First-principles data

formula	symmetry	system	functional	remark	¹¹B Fermi contact term A_iso [MHz]	A_dip(¹¹B) (A∥ = A_iso + 2A_dip) [MHz]	¹¹B nuclear quadrupole coupling eQV_zz/h [MHz]	spin density integrated over the atom's Voronoi cell [electrons]
BN	F-43m	B on N's site, charge +1, spin 1/2, about Cs symmetry, nucleus: B with 3 N at 1.52 to 1.54 Å and 1 B at 1.73 Å, 1.73 Å from the atom with the most spin	PBEsol on HSE06 geometries	the ground state is unsure	45.9	19.7	0.54	0.193